First-principles data

At the r2SCAN+rVV10 level, the reaction MoO2Br2 → MoOBr2* + O* on bare TiSi₂ (C54) (001) (1.57 nm² cell) (remark: this method missed its lab check on barriers; a higher saddle may lie on the way; includes a rearrangement of the surface; other bonds change too; the slab has a lower form) shows an E_TS − E_IS, with the adsorbed state as initial state (IS) of 0.25 eV.
According to optB88-vdW//r2SCAN+rVV10, the reaction C5H7O2* + H2 → Hacac + H* at a full inhibitor layer of acetylacetone (enol) (bound by Hacac + OH* → C5H7O2* + H2O; 3.6 per nm²) on amorphous Al₂O₃ surface bearing 7.2 OH groups per nm² (1.11 nm² cell) (remark: r2SCAN+rVV10 missed its lab check on layers' densities and losses; one patch of a glass that a learned potential made; the slab has a lower form) has an E_TS − E_IS, with the adsorbed state as initial state (IS) of 1.82 eV, an apparent activation energy relative to the separated reactants of 1.64 eV, a reaction energy from the separated reactants to the adsorbed products of 1.59 eV, an energy of the separated products relative to the separated reactants of 2.22 eV and a desorption energy of the gaseous by-product of 0.63 eV.
At the r2SCAN+rVV10 level, the reaction AsH* → As* + H* (decomposition of an adsorbed fragment; the group's H moves to a surface Ge atom that is two bonds from its site) bridging the two atoms of one dimer (Ge and Ge) on otherwise clean Si(001)-2×1, with its top layer of Ge (2.36 nm² cell) (remark: this method missed its lab check on barriers) shows an activation energy of 1.13 eV and a reverse activation barrier E_a,r of 0.91 eV.
According to HSE06-D3(BJ)//r2SCAN+rVV10, the reaction BuCCH → C6H9* + H* (by C-H scission, opening one of the surface's Si-O bonds; BuCCH = 1-hexyne) on methylated amorphous SiO₂ as a model for SiOCH, with 2.8 Si–CH₃ nm⁻² and 1.4 OH nm⁻² (1.45 nm² cell) (remark: r2SCAN+rVV10 missed its lab check on barriers; one patch of a glass that a learned potential made; the slab may have a lower form) has an E_TS − E_IS, with the adsorbed state as initial state (IS) of 2.58 eV and an apparent activation energy relative to the separated reactants of 1.71 eV.
According to r2SCAN+rVV10, the reaction O-H* + MoCp2H2 → O-MoH2(C5H5)* + CpH (MoCp2H2 = bis(cyclopentadienyl)dihydridomolybdenum) on β-Si3N4(0001) with 6.0 OH and 6.0 NH per nm² (1.50 nm² cell) (remark: this method missed its lab check on barriers; the slab has a lower form) has an E_TS − E_IS, with the adsorbed state as initial state (IS) of 1.62 eV and an apparent activation energy relative to the separated reactants of 0.76 eV.
According to RPBE//r2SCAN+rVV10, the reaction O-H* + O-Hf(C5H5)(NMe2)2* → (O)2Hf(C5H5)(NMe2)* + HNMe2 (later ligand exchange; following O-H* + HfCp(NMe2)3 → O-Hf(C5H5)(NMe2)2* + HNMe2; the grafted Hf is bonded to two O and one OH of the surface) on hydroxylated monoclinic-phase ZrO₂ (001), bridging OH site density 7.5 per nm² (1.07 nm² cell) (remark: r2SCAN+rVV10 missed its lab check on barriers) has an activation energy of 0.45 eV, a barrier for the back reaction of the adsorbed products of 0.57 eV and an overall barrier height, largest energy difference between any state and a later, higher one, counting desorption of 0.45 eV.
According to optB88-vdW//r2SCAN+rVV10, the reaction Si-H* + aniline → Si-NHPh* + H2 on H/Si(110) (1 H on each first-layer Si) (1.25 nm² cell) (remark: r2SCAN+rVV10 missed its lab check on barriers) has an E_TS − E_IS, with the adsorbed state as initial state (IS) of 2.26 eV and an apparent activation energy relative to the separated reactants of 1.64 eV.
At the ωB97M-V//r2SCAN+rVV10 level, the ligand transfer F* + TiCl4 → Cl* + TiFCl3, which hands Cl to a top Ga atom (originally bonded to 5 F) on GaF₃(01-12) at its fivefold site (2.01 nm² cell) (remark: r2SCAN+rVV10 missed its lab check on barriers; no saddle was found; the ligand ends on another atom) shows a forward activation barrier starting from the adsorbed reactant of 1.07 eV and a maximum energy climb along the path through desorption, from any state to a later one of 1.07 eV.